Calculated properties

According to LDA, the (010) facet of gamma-Y$_{2}$Si$_{2}$O$_{7}$ (10.8 Å thin film) has a conduction band minimum below the vacuum level of 2.70 eV.